DFT results

Calculations on orthorhombic Al4PdCoY2 [Amm2, orthorhombic] with r2SCAN meta-GGA yield an yttrium 4d occupation number per atom of 2.1, an Y 4d-band center vs. E_F (occupied states) of -2.16 eV, a cobalt 3d occupation number per atom of 8.0, a Co 3d-band center vs. E_F (occupied states) of -1.38 eV, a palladium 4d occupation number per atom of 9.3 and a Pd 4d-band center vs. E_F (occupied states) of -4.14 eV.

With r2SCAN+rVV10, we obtain for monoclinic C3H8NO5P [P2_1/c, monoclinic] an oxygen 2p occupation number per atom of 4.9, a barycentre of the filled part of the O 2p band referenced to the valence band edge E_v of -2.58 eV, a nitrogen 2p occupation number per atom of 3.7 and a barycentre of the filled part of the N 2p band referenced to the valence band edge E_v of -6.53 eV.

Calculations on La3ScZn4 [P4/mmm] with r2SCAN meta-GGA yield a lanthanum 5d occupation number per atom of 2.7, a La 5d-band center vs. E_F (occupied states) of -1.57 eV, a lanthanum 4f occupation number per atom of 0.2, a La 4f-band center vs. E_F (occupied states) of -0.94 eV, a scandium 3d occupation number per atom of 2.0 and a Sc 3d-band center vs. E_F (occupied states) of -1.41 eV.

Calculations on La2TaO4Cl3 [Pmmn] with r2SCAN meta-GGA yield an oxygen 2p occupation number per atom of 4.8, a barycentre of the filled part of the O 2p band referenced to the valence band edge E_v of -2.07 eV, a chlorine 3p occupation number per atom of 5.4 and a barycentre of the filled part of the Cl 3p band referenced to the valence band edge E_v of -1.39 eV.